HISS run on V_O + F near the interface of a-SiO2 on a-InGaZnO4 (model 2), 0.5 Å deep in a-InGaZnO4, measured from interface 2 (remark: one site in one model; the defect moves or rebonds away from this site; a lower structure may be missing; not checked against measurements) finished: binding energy (positive if bound) relative to a free F atom (Fermi level at the VBM of amorphous InGaZnO4) = 1.89 eV, binding energy (positive if bound) relative to a free F atom (Fermi level at mid-gap of amorphous InGaZnO4) = 3.66 eV, binding energy (positive if bound) relative to a free F atom (Fermi level at the CBM of amorphous InGaZnO4) = 5.44 eV
HSE06 hybrid DFT run on O vacancy with added F near the amorphous Al2O3/amorphous In3GaZn2O8 interface, 0.6 Å deep in a-In3GaZn2O8, measured from interface 2 (remark: one site in one model; not checked against measurements) finished: binding energy (positive if bound) relative to a free F atom (charge +1 before and after) = 6.61 eV